| formula | symmetry | method | remark | energy of mixing from In5AlNP5 and Ga5AlNP5 in the Cm structure [meV/atom] |
|---|---|---|---|---|
| AlGa4InNP5 | Cm, No. 8 | DFT-HSE06 | doubtful: it includes the strain energy of another functional's geometry | -40.14 |